Calculated properties

With DFT-HSE06, we obtain for Sr2SeBr2 (space group P-3m1) a calculated least direct gap of 4.70 eV.